{"formula": "ZB GaAs", "case": "pair made of a Si atom occupying an As lattice site and the Ga vacancy, M_tot = 0 μ_B at q = 0, M_tot = 1 μ_B at q = -1", "xc": "hybrid DFT (HSE06)", "remark": "it has rearranged away from the named sites; the same atoms are lower as another defect; one charge is never the lowest (negative U); one vibration describes it poorly; from an extrapolated curve; such values missed their lab check", "Huang–Rhys S of the final charge state 0 after a vertical transition at the geometry of charge state -1": 34}
{"formula": "beta-PbF2 (111)", "case": "ligand transfer F* + SiCl2(CH3)2 → Cl* + SiFCl(CH3)2, which hands Cl to a top Pb atom (originally bonded to 7 F), in-plane supercell area: 1.35 nm2", "xc": "RPBE//r²SCAN+rVV10", "remark": "not checked against measurements", "lowest bound-state energy found, referenced to the separated reactants [eV]": 0.37}
{"formula": "amorphous In-Ga oxide (In:Ga = 1:5)", "case": "O atom (bonded to 1 In and 2 Ga; 2.46 Å from the defect) at an O vacancy holding one H (charge -1; as H on metal; the missing O was bonded to 1 In and 2 Ga; nearest metals Ga at 1.4 Å, Ga at 1.6 Å, In at 2.4 Å, Ga at 2.8 Å and Ga at 3.4 Å)", "xc": "LAK on r²SCAN geometries", "remark": "such values missed their lab check; a learned potential made the glass; metals trap two of the electrons, and in HSE06 such forms are almost never as stable as charge +1", "¹⁷O C_Q [MHz]": 5.00}
{"formula": "an extra Ti atom in amorphous LaAlO3", "case": "charge +4, mean over cells", "xc": "DFT (r2SCAN)", "remark": "a learned potential made the glass", "Ti Bader charge, transition-state configuration of migration [e]": 2.22, "transition-state total magnetic moment for migration [Bohr magnetons]": 0.0, "distance from Ti to its nearest atom at the transition state of migration [angstrom]": 1.77, "transition-state strain energy of the glass matrix for migration [eV]": 12.59}
{"formula": "a regular Si-O bond near the interface of SiO2 on Si(001)", "case": "0.7 Å into the amorphous SiO2 from interface 1, total charge 0, reaction: among the atoms of Si-O + HF, a step that breaks F-H and forms Si-F and O-H", "xc": "HISS", "remark": "one path at one site in one model; a more direct path may be much lower; not checked against measurements", "back-reaction barrier, Eb,rev [eV]": 0.41}
{"formula": "hydroxylated wurtzite ZnO(10-10), with 3.0 terminal OH, 3.0 bridging OH and 3.0 H2O per nm²", "case": "N atom (in C4H12NSi; bonded to 2 C and Si) of the adsorbed product of the step O-H* + SiH2(NEt2)2 → O-SiH2(NEt2)* + HNEt2, coverage 0.75 per nm²", "xc": "r²SCAN ΔSCF on r²SCAN+rVV10 geometries", "remark": "not checked against measurements; the product may have lower forms", "N 1s chemical shift of binding energy relative to N bonded to 2 C and Si in free-molecule SiH2(NEt2)2 [eV]": -0.82, "initial-state part of the N 1s shift (relative to N bonded to 2 C and Si in gaseous SiH2(NEt2)2) [eV]": 0.06, "final-state (screening) part of the N 1s shift (relative to N bonded to 2 C and Si in gaseous SiH2(NEt2)2) [eV]": -0.88}
{"formula": "Si2H6 adsorbed on single-layer WS2 without a substrate", "case": "adsorbed as the whole molecule, 0.72 per square nanometre", "xc": "r²SCAN+rVV10", "remark": "not checked against measurements", "adsorption energy (negative if bound) [eV]": -0.27}
{"formula": "a-In–Ga–Zn–O with cation ratio In:Ga:Zn = 1:4:1", "case": "O atom (neighbours Ga at 1.88 Å (which has 4 O), Zn at 2.03 Å (4 O), Zn at 2.03 Å (4 O), In at 2.14 Å (6 O)), pristine structure from quench run 1, 1 eV line broadening, absolute energy scale set by the measured peak of ZnO", "xc": "LAK with a full core hole on r²SCAN geometries", "remark": "such values missed their lab check; a learned potential made the glass", "onset energy of the oxygen K-edge NEXAFS spectrum at the 0.25 Mb level [eV]": 532.47, "O K-edge XAS intensity-weighted average energy (IWAE, 528–548 eV) [eV]": 538.85, "energy of the 1st of 2 peaks in the oxygen K-edge X-ray absorption spectrum [eV]": 533.9, "energy of the 2nd of 2 peaks in the O K-edge XANES [eV]": 536.6}
{"formula": "tetragonal (P42/nmc) ZrO2 with Ho on 12.5% of the cation sites and compensating vacancies on 3.12% of the O sites", "case": "stress-free, one quasi-random Zr28Ho4O62 cell", "xc": "DFT (r2SCAN)", "remark": "the same calculation in r2SCAN+rVV10 missed its lab check; a more distorted form of the stress-free polar phase is lower", "ΔE vs. Pca2_1 [meV per formula unit]": -42.6}
{"formula": "cubic Ru", "sg": "Fm-3m, No. 225", "case": "uniaxial deformation normal to the (100) planes, Poisson effect suppressed", "xc": "DFT (r2SCAN)", "remark": "run without spin, though a magnetic state lies lower at the highest stress; past the first instability in r2SCAN", "true tensile stress at 9% strain [GPa]": 34.9, "true tensile stress at 12% strain [GPa]": 42.5, "true tensile stress at 15% strain [GPa]": 48.5, "true tensile stress at 18% strain [GPa]": 52.8, "true tensile stress at 21% strain [GPa]": 55.5, "true tensile stress at 24% strain [GPa]": 56.7}
{"formula": "otherwise clean Ge(001)-2×1", "case": "reaction GeCl3* → GeCl2* + Cl* (decomposition of an adsorbed fragment; the group's Cl moves to a surface Ge atom that is two bonds from its site, and its Ge atom bonds to a surface Ge atom that is bonded to its site) at neighbouring atoms of two dimers in one row (Ge-GeCl3 and Ge-Cl), 2.56 nm² cell", "xc": "rev-vdW-DF2//r²SCAN+rVV10", "remark": "r2SCAN+rVV10 missed its lab check on barriers; other bonds change too; the forward barrier counts from a state in which a bond has already changed; the surface rearranged as it relaxed", "activation barrier relative to the start of the reaction pathway [eV]": 1.16, "reverse barrier height Eb,rev [eV]": 0.13}
{"formula": "wurtzite AlN", "sg": "P63mc", "case": "B on Al's site next to C on N's site, charge +2, Cs symmetry, atom: the defect's B, with 2 N and 1 C as neighbours", "xc": "DFT (r2SCAN)", "largest wavenumber from the one-atom partial Hessian (rest of the lattice frozen) [cm-1]": 971, "second-highest vibrational wavenumber from the single-atom partial Hessian (all other atoms frozen) [cm-1]": 811, "single-atom vibrational frequency in the softest direction with all other atoms frozen [cm-1]": 611}
{"formula": "α-quartz GeO2", "sg": "P3121", "case": "interstitial Ag, with the pure elements as reservoirs", "xc": "r²SCAN with HSE06 band edges", "remark": "a lower state may be missing; not checked against measurements", "E_form (EF at midgap) [eV]": 0.86, "most stable charge state with the Fermi level at midgap [e]": 1}
{"formula": "a bilayer of GaSe-type GaInS2 (S-In-Ga-S from the bottom) on GaSe in AbbA AbbA stacking", "case": "sites lettered from the bottom, anions in capitals, strained to a common lattice", "xc": "HSE06-D3(BJ) on r²SCAN+rVV10 geometries", "remark": "not checked against measurements; sensitive to the layer spacing, which this method didn't relax", "relative stacking energy (AbbA BccB set to zero) [meV per unit cell]": 103.55}
{"formula": "single Pt atom adsorbed on Cu(100) at a biaxial strain of −1.5%", "xc": "transition-state theory on PBEsol with r²SCAN+rVV10's prefactor", "remark": "not checked against measurements", "jump rate per path along the easiest diffusion direction at 25 °C [s⁻¹]": 0.00011, "jump rate per path along the easiest diffusion direction at 100 °C [s⁻¹]": 0.22, "jump rate per path along the easiest diffusion direction at 250 °C [s⁻¹]": 1200, "jump rate per path along the easiest diffusion direction at 400 °C [s⁻¹]": 150000}
{"formula": "P on Si's site with added H near the interface of nitrided SiO2 on the polar faces of 4H-SiC", "case": "0.7 Å into the 4H-SiC from interface 1, the Si face, (0001), of 4H-SiC against nitrided SiO2", "xc": "TASK", "remark": "one site in one model; one charge is only metastable; its depth differs with its charge; the same calculation in HSE06 missed its lab check", "(+1/0) charge transition level above the VBM of 4H-SiC [eV]": -0.42}
{"formula": "HfZrO4", "sg": "Pc, No. 7", "case": "Cr atom occupying a Hf lattice site, polar orthorhombic phase, Hf and Zr in alternate (001) planes, charge 0, spin 1, about C1 symmetry, nucleus: O with 1 Cr at 2.12 Å, 2 Zr at 2.14 to 2.34 Å and 1 Hf at 2.25 Å, 2.12 Å from the atom with the most spin", "xc": "hybrid DFT (HSE06)", "p-orbital spin population in the atom's PAW sphere [electrons]": -0.006}
{"formula": "hydroxylated (-111) surface of monoclinic ZrO2 with 4.5 bridging OH groups per nm²", "case": "O atom (bonded to P, and to Zr of the surface) of intact adsorbed BuPO3H2, coverage 0.75 × 10¹⁴ cm⁻²", "xc": "HSE06 ΔSCF on r²SCAN+rVV10 geometries", "remark": "its lab check passed, but had no case like this; at best metastable, as a reacted form is lower", "O 1s BE (vs. E_vac of the adsorbate-free surface, one-point calibration to experiment) [eV]": 535.97, "O 1s binding energy shift relative to the substrate peak [eV]": 1.34}
{"formula": "hexagonal GaN", "case": "pair made of a Cd atom occupying a Ga lattice site and the Ga vacancy, M_tot = 2 μ_B at q = +2, M_tot = 1 μ_B at q = +1", "xc": "DD-r²SCAN", "remark": "the same atoms are lower as another defect; such values missed their lab check", "vertical transition energy for radiative electron capture, initial charge state +2 [eV]": 2.19, "vertical photoionisation energy for electron release from charge state +1 [eV]": 3.58, "vertical transition energy for radiative hole capture, initial charge state +1 [eV]": 0.11, "E_abs for hole photoemission to the valence band from q = +2 (vertical) [eV]": 1.50}
{"formula": "tetragonal Zn2SnO4", "sg": "P4_122, No. 91", "case": "interstitial As", "xc": "DD-RSH-CAM", "dNN(As–O) at q = +3 [angstrom]": 1.72, "dNN(As–O) at q = +1 [angstrom]": 1.81}
{"formula": "tetragonal SrTiO3", "case": "Ti vacancy, M_tot = 1 μ_B at q = -1, M_tot = 0 μ_B at q = -2, metastable state at q = -2", "xc": "HISS", "remark": "one charge is never the lowest (negative U); depends on the cell's size; may include a distortion of the host itself; such barriers missed their lab check, and real ones can be far lower", "classical barrier for electron capture at charge state -1 (configuration-coordinate diagram) [eV]": 0.00, "Marcus-theory energy barrier to electron capture, initial charge -1 [eV]": 0.01, "classical activation energy for hole capture at charge -2, from the CC diagram [eV]": 0.11, "Marcus barrier height for hole trapping at the defect with charge -2 [eV]": 0.08}
{"formula": "SiF3–OSiH3 + H3O⁺(aq) (Si–O acid hydrolysis, SiO2 cluster model)", "case": "6 added explicit waters, c(etchant) = 1 mol/L, along the associative path", "xc": "ωB97M-V/SMD//B3LYP-D4", "remark": "this method missed its lab check; no saddle was found, so a constrained structure stands in for it; probably too high, as the hydronium must stay beside the bond", "G(TS4) − G(separated reactants) for Si-O cleavage at 25 °C [kJ mol⁻¹]": 42.5}
{"formula": "adsorbed Si3H8 reacting with adsorbed Cl to give adsorbed SiH3SiH2SiH2 plus adsorbed HCl on the Si-terminated (10-12) surface of NbSi2 precovered with 9.1 Cl per nm²", "case": "periodic surface cell of 1.53 square nanometres", "xc": "RPBE//rev-vdW-DF2", "remark": "not checked against measurements; the surface itself rearranges; an adsorbed state may be short-lived; it may split as it lands; the layer rearranges into a higher form than its reference, and a lower one may exist; the layer rearranges into a lower form than its reference; the layer has a lower arrangement that the search missed; the search may have missed a lower arrangement of the layer; may include a further rebuilding of the surface", "reaction energy for separately adsorbed reactants and products [eV]": 0.53}
{"formula": "protolysis reaction Al(CH3)2Cl(g) + CH3CH(CH3)OH(g) → Al(CH3CH(CH3)O)(CH3)Cl(g) + CH4(g)", "xc": "ωB97X-D3(BJ)", "reaction entropy ΔSr (298 K, 1 bar) [J/(mol K)]": -49.2, "ZPE contribution to the enthalpy of reaction [kJ mol⁻¹]": 1.2}
{"formula": "single Zn adatom at a close-packed step on the Ag(100) surface", "xc": "RPBE", "remark": "the same calculation in r2SCAN+rVV10 missed its lab check on metal adatoms", "step-foot adsorption energy, E_ads = E(slab+atom) − E(slab) − E(atom) [eV]": -0.725}
{"formula": "the reaction SiI2N(C(CH3)(NCH(CH3)2))(CH(CH3)2)* → SiIN(C(CH3)(NCH(CH3)2))(CH(CH3)2)* + I* on Co/Si-terminated CoSi2(110)", "xc": "rev-vdW-DF2", "remark": "the saddle has no imaginary mode on a rigid slab", "TS Si···I distance (bond cleavage) [angstrom]": 3.50, "Q_ads^TS (Bader, net) [e]": -0.47, "change in forward activation energy on including zero-point energy [eV]": -0.04}
{"formula": "a-In–Ga–Zn–O with cation ratio In:Ga:Zn = 1:2:1", "case": "In atom (with a share of the trapped electrons; neighbours O at 2.10, 2.10, 2.44 and 2.47 Å; nearest metal Ga at 2.66 Å; 1.86 Å from the defect) at an O vacancy (charge 0; the missing O was bonded to 1 In and 2 Ga; nearest metals Ga at 1.6 Å, In at 1.9 Å, Ga at 2.4 Å, Zn at 2.8 Å and In at 3.6 Å)", "xc": "LAK on r²SCAN geometries", "remark": "such values missed their lab check, which had only other elements; a learned potential made the glass", "¹¹⁵In quadrupolar coupling constant C_Q [MHz]": 343, "EFG tensor asymmetry": 0.86}
{"formula": "Bi on Ta's site in amorphous Ta40W35Si25", "case": "mean over sites", "xc": "DFT (r2SCAN)", "remark": "a learned potential made the glass", "Bader partial charge of bismuth [e]": -0.31, "Bader volume of Bi [Å^3]": 21.1, "Bi magmom [Bohr magnetons]": 0, "minimum interatomic distance to Bi [angstrom]": 2.74}
{"formula": "NO adsorbed on Rh(100)", "case": "periodic surface cell of 1.16 square nanometres", "xc": "rev-vdW-DF2", "remark": "a forced packing, past saturation", "integral adsorption energy per adsorbate at 14.6 nm⁻² (negative if bound) [eV]": -2.09}
{"formula": "MgO", "sg": "Fm-3m", "case": "Li on Mg's site next to Li on Mg's site, charge -1, spin 1/2, about C2v symmetry, nucleus: O with 4 Mg at 2.09 to 2.13 Å and 2 Li at 2.33 to 2.34 Å, with the most spin", "xc": "r²SCAN on HSE06 geometries", "remark": "HSE06, which gave the structure, may spread the hole too far; in a test radical the isotropic part was over 25% off the all-electron value", "Fermi contact hyperfine coupling a_iso of ¹⁷O [MHz]": -63.8, "anisotropic ¹⁷O hyperfine coupling constant b (A∥ = a + 2b) [MHz]": -82.7}
{"formula": "a-In–Ga–Zn–O with cation ratio In:Ga:Zn = 2:1:3", "case": "O atom (bonded to 4 Zn; 3.28 Å from the defect) at an O vacancy holding one H (charge -1; as H on metal; the missing O was bonded to 2 In and 2 Zn; nearest metals In at 2.2 Å, In at 2.3 Å, Zn at 2.4 Å, Ga at 2.9 Å and Zn at 3.0 Å)", "xc": "DFT (r2SCAN)", "remark": "not checked against measurements; a learned potential made the glass; it may ionize in a larger cell; metals trap two of the electrons, and in HSE06 such forms are almost never as stable as charge +1; without the cell's charged background, about 0.2 eV higher per unit of positive charge; with the core hole its sign may differ", "ΔEB(O 1s, initial state) with respect to the pristine-film O average [eV]": 0.52, "defect-induced initial-state shift in the O 1s binding energy of the same atom [eV]": 0.18}
{"formula": "shorted FeCAP made of (001)-oriented Pca21 ZrO2 and W(110) electrodes", "case": "8 cation planes thick, bcc W strained to fit the film, abrupt single-domain model, polarization counted from cubic fluorite, with 1/2 O added for each outermost cation at its top interface, at the top electrode", "xc": "r²SCAN+rVV10", "remark": "this method missed its lab check; includes any change in the interface's bonding", "electron barrier change ΔΦn upon polarization switching (away from the electrode minus toward it) [eV]": 0.26, "effective screening length of the electrodes [angstrom]": 0.021}